Computed values

DFT (r2SCAN) gives the (102) surface of BeAl2SiP4 [I-4] a γ_surf of 1.1 J/m2. DFT (r2SCAN) predicts that a (11-21) slab of Ta2N (ditantalum nitride) [P-31m, No. 162] has a γ_surf of 2.4 J/m2. DFT (r2SCAN) gives the (100) surface of Zn2CoO3 [Imm2] a γ_surf of 1.1 J/m2. r2SCAN+D4 gives the (01-11) surface of GaGeSe [P-3m1] a γ_surf of 0.9 J/m2. DFT (r2SCAN) predicts that the (01-11) surface of Si4C4O [P-3m1] has a γ_surf of 2.8 J/m2. DFT (r2SCAN) gives a (010) slab of TmAcSc2O6 (thulium actinium scandium oxide) [Pmc21, No. 26] a γ_surf of 1.2 J/m2. DFT (r2SCAN) predicts that a (110) slab of NiIrSi (nickel iridium silicide) [F-43m, No. 216] (spin polarisation off) has a γ_surf of 2.2 J/m2. DFT (PBEsol) gives a (105) slab of Mg-Nb-Ag-In compound Mg2Nb2Ag5In [P4mm, No. 99] a γ_surf of 1.3 J/m2.